Computed values

MgPd3Cu2 (space group No. 164) by DFT (LDA) → density of states within about 0.4 eV of the Fermi level 0.254 states/eV per atom
AlB2 (space group No. 191) by DFT-PBEsol → bulk modulus 191 GPa [experimental value: bulk modulus 170 GPa]
ScNbN2 (space group P63/mmc) by optPBE-vdW (remark: doubtful: it includes the strain energy of another functional's geometry) → energy of formation -1.81 eV per atom
Ca2Pd4SnGeSi2 (space group No. 99), 2/2 SL by DFT-HSE06 → volume 19.0 Å³ per atom